Calculations on tetragonal TaCaNO2 (space group P4mm, No. 99) with SevenNet-0+D3(BJ) (machine-learned potential) (remark: doubtful: it relaxed to a cell whose proportions differ from the given one's by over 8%) yield a volume of 13.0 Å³/atom.

Calculations on Ag5Ge (space group C2/m) with PET-OMat-S (machine-learned potential) yield a shear modulus (Hill average) of 15.72 GPa, a Young's modulus (Hill average) of 44.34 GPa, a Poisson's ratio (Hill average) of 0.410, a longitudinal speed of sound in a polycrystal of 3.298 km/s, a transverse speed of sound in a polycrystal of 1.287 km/s and an elastic Debye temperature of 166.2 K.